Simulation summary

With r²SCAN on HSE06 geometries, we obtain for Au at the Si position (AuSi) in α-quartz SiO2 [#154] (charge 0, spin 1/2, about C1 symmetry, nucleus: Si with 4 O at 1.60 to 1.65 Å, 4.81 Å from the atom with the most spin) a net spin on the atom (in its Voronoi cell) of -0.002 electrons.

Calculations on the mean line of the regular Al atoms inside the amorphous Al2O3 in a stack of Al2O3 layer on the (0001) surface of Al0.25Ga0.75N with PBEsol ΔSCF on HSE06 geometries (remark: one small model of the interface; the glass has partly ordered; the frozen core made Al's shifts 12% off in test molecules; includes this model's interface dipole) yield a core-level Al 2p binding-energy shift (relative to the mean line inside the Al0.25Ga0.75N) of 1.19 eV.

With HSE06 (partly with r²SCAN force constants) + T-matrix and Boltzmann transport, we obtain for As at the N position (AsN) in wurtzite AlN [#186] (neutral, 1e20 defects/cm³, averaged over directions) (remark: the same calculation in r2SCAN missed its lab check) a reduction of the lattice thermal conductivity at 300 K of 61 % and an added thermal resistivity at 300 K of 4.6 m K/kW.

With binary-encounter-Bethe (BEB) theory on Hartree-Fock orbitals with an ωB97M-V threshold, we obtain for gaseous CuCl(OH2) (name: aquachlorocopper) (remark: not checked against measurements; its ionization threshold is unsure; Hartree-Fock's electronic state may differ from DFT's) an electron-impact ionization rate coefficient (Maxwellian electrons, kT = 2 eV) of 4.1e-16 m³/s, an electron-impact ionization rate coefficient (Maxwellian electrons, kT = 3 eV) of 2.7e-15 m³/s, an electron-impact ionization rate coefficient (Maxwellian electrons, kT = 5 eV) of 1.4e-14 m³/s and an electron-impact ionization rate coefficient (Maxwellian electrons, kT = 10 eV) of 6.5e-14 m³/s.